Simulation summary

Compound, Symmetry, Case, Theory, Remark, Result
NaLiMnI4, I-4, -, DFT-r2SCAN, -, length of lattice vector a 6.937 Å; c 11.95 Å; mass per unit volume 3.421 g/cm^3; mean NN distance 2.773 Å; mean interatomic distance between iodine and its 3 nearest neighbouring atoms 2.854 Å
Y2CuAl3, P3m1, "Ni-on-Cu substitution (NiCu), substitution level 1/4", DFT-HSE06, -, density of states N(E) averaged over approximately EF ± 0.4 eV 0.425 states/eV per atom
Rh3NiGa2, P4/mmm, "(110) surface, 4.2 Å film", DFT-HSE06, doubtful, density of states N(E) averaged over approximately EF ± 0.2 eV 0.318 states/eV per atom
A15 V3Pd, -, -, SevenNet-l3i5 (machine-learned potential), -, "longitudinal sound velocity vl (polycrystalline) 5.642 km s⁻¹; speed of sound (shear waves, polycrystal) 2.361 km s⁻¹; θD^el 330.3 K"
Sc6IrO12, R-3, "neutral missing Sc atom (VSc), 38-site supercell, all Δμ = 0 relative to the elemental phases", DFT-PBEsol, doubtful: the cell isn't fully relaxed, formation energy E_f 11.89 eV
BaSr2CaMg4Co4Ga8, I4/mmm, -, DFT-r2SCAN, -, volume 20.5 Å³ per atom
monoclinic Ba2BiSbO6 (010), -, t_film = 9.0 Å, DFT-HSE06, -, E_vac − E_VBM 5.24 eV
LiIr2AgO6, R3, "neutral Ag-on-Li antisite defect (AgLi), 40 atoms/cell", DFT-PBEsol, -, mean radial displacement of the defect's first coordination shell (positive outward) 0.153 Å; largest displacement of a host atom 0.153 Å